DFT results

Os (#194), F–vacancy complex, vacancies in thermal equilibrium, HF and H2 partial pressures of 1 bar each, neglecting compound formation by RPBE on rescaled r²SCAN geometries (remark: not checked against measurements) → log10 of the equilibrium concentration of dissolved F in atoms per host atom at 100 °C -84.4, log10 of the equilibrium concentration of dissolved F in atoms per host atom at 400 °C -48.7, log10 of the equilibrium concentration of dissolved F in atoms per host atom at 800 °C -32.0
NiSi2 (Fm-3m), interstitial F, under 1 bar each of HF and H2, if no compound forms by r²SCAN+rVV10 on rescaled r²SCAN geometries (remark: not checked against measurements) → log10 of the equilibrium concentration of dissolved F in atoms per host atom at 100 °C -36.1, log10 of the equilibrium concentration of dissolved F in atoms per host atom at 400 °C -22.0, log10 of the equilibrium concentration of dissolved F in atoms per host atom at 800 °C -15.4